pyrite-type GeN2 by HSE06 hybrid DFT => computed min. direct gap 4.38 eV